Calculated properties

formula	system	theory	remark	net GPC (Rh, 100 °C) [atoms/nm²]	net GPC (Rh, 200 °C) [atoms/nm²]	net GPC (Rh, 300 °C) [atoms/nm²]	net GPC (Rh, 400 °C) [atoms/nm²]
thermal ALD of Rh on Rh(100) using Rh(C2H4)2(acac) and Al(CH3)3	doses: 10 Pa for 2 s then 100 Pa for 10 s, with 5 s purges, acac: acetylacetonate	a mean-field microkinetic model on optB88-vdW//rev-vdW-DF2 (worse than guessing on published processes)	this model missed its lab check; the model has no sink for the precursor's carbon, so any that stays limits growth; saturation is unsure, as dense layers rebuild the surface; no growth of Rh, with solid C favoured; that may be false, as this functional puts deposition too far uphill	0.00	0.00	0.00	0.00